Relaxed structures from a DFT study of the aqueous oxidation of the Ge-H bond of Ge(GeH3)2F-H (a cluster model of germanium) by H2O2; 3 further explicit waters

They can include metastable forms and fragments. Learned potentials proposed many of the starting structures.

An intermediate (1 F, 3 Ge, 15 H and 5 O atoms, singlet), relaxed in B3LYP-D4 in a continuum of water:
24
pbc="F F F"
F -0.83 3.244 -1.904
Ge -0.166 1.673 -0.974
Ge -1.984 1.684 0.653
Ge -0.237 0.228 -2.942
H 1.158 2.381 -0.613
O 0.861 0.101 0.145
O 0.097 -1.139 0.156
O -0.121 -1.643 2.593
O 1.497 -2.759 -1.194
O 0.969 0.819 2.775
H -1.589 2.52 1.892
H -2.336 0.264 1.138
H -3.255 2.315 0.043
H -1.237 -0.93 -2.746
H -0.666 1.022 -4.194
H 1.151 -0.395 -3.214
H 0.963 0.669 1.792
H 0.684 -1.821 -0.363
H 0.012 -1.43 1.174
H 0.256 -0.784 2.92
H 2.414 -2.816 -0.878
H 1.562 -2.385 -2.09
H 0.483 -2.335 2.907
H 0.312 1.517 2.922
